## fluorinated wurtzite ZnO(10-10), with 11.9 F per nm², O atom (bonded to H and C; donating an H bond to O) of intact adsorbed hexafluoroacetylacetone (enol), coverage 0.75 per nm²
r2SCAN ΔSCF on r2SCAN+rVV10 geometries results
remark: its lab check passed, but had no case like this; the surface is metastable, as it has a lower form; at best metastable, as a reacted form is lower; a bond of the surface opens
O 1s initial-state shift vs. the substrate line: 2.00 eV

## Au (Fm-3m, No. 225), [100] tensile deformation with full transverse and shear relaxation
DFT (r2SCAN) results
remark: past the first instability in r2SCAN
ε_trans along [010] at ε_axial = +7.5%: -3.0 %

## OH-terminated amorphous InGaZnO4 (6.9 OH nm⁻²), band of the Si-H stretch of SiH2 bonded to N and O (the lower in wavenumber of 2 such; one mode per cell) at the reacting site before the step O-SiH2(NHtBu)* + H2O → O-SiH2(OH)* + tBuNH2 (earlier: SiH2(NHtBu)2 binds at O-H and loses NHtBu as tBuNH2), 1.2 nm² surface cell
r2SCAN+rVV10 results
remark: not checked against measurements; one small patch, and a learned potential made the glass
infrared band strength per cell for out-of-plane polarisation: 34 km/mol

## polar orthorhombic HfO2 (Pca2_1, No. 29), C incorporated on the O sublattice, at the O site with 4 Hf neighbors (average distance 2.18 Å), spin moment 1 μB in the +3 charge state and 0 μB in the +2 charge state
DD-r2SCAN results
remark: it has rearranged away from the named sites
(3+/2+) CTL above the VBM: 3.39 eV
(3+/2+) CTL below the CBM: 3.48 eV

## 2H-AlN, Sc incorporated on the Al sublattice paired with Be incorporated on the Al sublattice, charge +1, spin 1, about C1 symmetry, nucleus: N with 3 Al at 1.89 Å, with the most spin
PBEsol on HSE06 geometries results
remark: not a gapped ground state in this method
isotropic part of the nitrogen-14 hyperfine tensor: 7.70 MHz
¹⁴N anisotropic hyperfine constant b (A∥ = a + 2b): 14.0 MHz
¹⁴N nuclear quadrupole coupling constant: 4.56 MHz
spin-up minus spin-down electron count in the atom's Voronoi cell: 0.608 electrons

## clean Ru(0001) surface, band of the antisymmetric C-H stretch of CH3 bonded to three Ru (2 modes per cell) at the reacting site after the step NMe2* → NMe* + CH3* (earlier: NMe2 is adsorbed alone), 1.0 nm² surface cell
rev-vdW-DF2 results
remark: not checked against measurements; the product may have lower forms
infrared band strength per cell for out-of-plane polarisation: 0.1 km/mol

## hydroxylated SnO2(110) surface of rutile carrying 4.7 terminal plus 4.7 bridging OH per nm², C atom (in C2H5O; bonded to 3 H and C) of the adsorbed product of the step OH* + EtOH → OEt* + H2O, coverage = 0.78/nm2
r2SCAN ΔSCF on r2SCAN+rVV10 geometries results
remark: not checked against measurements; the product may have lower forms
ΔEB(C 1s) vs. CH3CH2OH(g) (C atom bonded to 3 H atoms and to C): -0.94 eV
initial-state part of the C 1s shift (relative to C bonded to 3 H and C in gaseous EtOH): 0.27 eV
final-state (screening) part of the C 1s shift (relative to C bonded to 3 H and C in gaseous EtOH): -1.21 eV

## alpha-quartz SiO2, silicon–oxygen divacancy, charge-state-specific ground-state geometry
DD-r2SCAN results
remark: depends on the cell's size; not checked against measurements
min eig(Pij), elastic dipole tensor, q = -2, EF − E_VBM = 0 (positive for expansion): -36.6 eV
intermediate principal value of the elastic dipole tensor (positive = expansive) for charge state -2, Fermi level at the VBM: -19.8 eV
elastic dipole tensor, max. principal value (q = -2, EF at VBM, > 0 for expansion): 4.8 eV

## amorphous HfSiO4 network, reaction Si-O + CH3OH → Si-OCH3 + H-O of one molecule with one Si-O bond, for cleavage of an individual 1.6 Å Si–O bond chosen for a low-lying transition state, target Si bearing 4 O, departing O shared by 1 Si and 1 Hf, bridging angle 151°
rev-vdW-DF2 on r2SCAN+rVV10 geometries results
remark: barely checked against measurements; a learned potential made the glass; other bonds change too; probably about 0.2 eV too low, to judge by coupled cluster on molecules; the search is unsure in glasses with a metal; includes the molecule's move from another atom, where it may react more easily; the attacked bond doesn't fully break
activation energy relative to the molecule's lowest-energy state next to the bond: 1.33 eV

## clean Ir(111) surface, band of the symmetric C-H stretch of CH3 bonded to N (5 modes per cell) at the reacting site after the step Ti(NMe2)4 → Ti(NMe2)3* + NMe2*, 1.0 nm² surface cell
DFT (PBEsol) results
remark: such values missed their lab check in r2SCAN+rVV10; the product may have lower forms
intensity-weighted mean harmonic frequency: 2844 cm⁻¹

## GaN (P6_3mc, No. 186), Cd substituting for Ga at a mixed (a+c) threading dislocation, Burgers vector b = 1/3⟨11-23⟩, ξ ∥ [0001], glide plane (1-100), most stable core structure found, defect spacing of 10.4 Å along the dislocation line
DFT (r2SCAN) results
remark: this method missed its lab check in Si; may not be converged with the cell's size; the clean core glided as it trapped holes
defect–dislocation interaction energy, attraction counted as positive, Fermi energy 0.5 eV above the valence band edge: 2.27 eV
defect–dislocation interaction energy, attraction counted as positive, Fermi energy 1.99 eV above the valence band edge: 1.83 eV

## monoclinic Ga2O3, Cl incorporated on the O sublattice paired with Ca incorporated on the Ga sublattice, charge +1, spin 1/2, on the O site with 3 Ga at a mean 1.91 Å and the Ga site with 6 O at a mean 2.00 Å, about C1 symmetry, nucleus: O with 3 Ga at 1.83 to 1.95 Å, 2.97 Å from the atom with the most spin
PBEsol on HSE06 geometries results
isotropic ¹⁷O HFCC: -5.04 MHz
anisotropic part b of the ¹⁷O hyperfine interaction (A∥ = a_iso + 2b): -10.6 MHz
e²qQ/h for ¹⁷O: 3.87 MHz
spin-up minus spin-down electron count in the atom's Voronoi cell: 0.067 electrons